clean MgO(100), surface Mg atom (bonded to 5 O, and to N of the adsorbate; 0.1 Å above the adsorbate-free surface's top heavy atom) beside intact adsorbed SiH3(NMe2), coverage = 0.71/nm2 | HSE06 ΔSCF on r2SCAN+rVV10 geometries (remark: its lab check passed, but had no case like this; its calibration, in a metal, may not carry over) | core-level Mg 2p3/2 binding energy (from the vacuum level of the adsorbate-free surface, calibrated to one measured line): 53.81 eV